compound; space group; method; result
Ca₂V₂O₇(102); P-1; r2SCAN; surface formation energy 0.62 J/m²
Sr4ZrO6; R-3c; r2SCAN; largest eigenvalue of κ_lat (r2SCAN, phonon BTE, T = 300 K) 3.86 W m⁻¹ K⁻¹
cryolite-type Na₃GaF₆; -; r2SCAN; "shear modulus G 29 GPa; Young's modulus 74 GPa"
Ti₄Al₃(20-21); P6/mmm; r2SCAN; WF 3.90 eV